DFT results

Q: What does B3LYP-D4/C-PCM with 12 explicit outer waters give for the [Pb(HO2)(H2O2)(OH)(H2O)] species in an aqueous medium (seesaw, singlet, ligand bound by 1 O and 1 OH, protonated at O ×2 and coordinated O; ligand, in any protonation state: peroxide)?
A: The mean coordination bond length ⟨Pb–O_lig⟩ is 2.332 Å, the mean bond length from Pb to the ligand's OH is 2.791 Å, the average Pb–OH bond length is 2.318 Å, the average Pb–O_w bond distance is 2.555 Å, the hydrogen-bond number N_HB (donor: solute, acceptor: outer waters) is 3 and the total number of HBs accepted from the outer solvating waters is 5.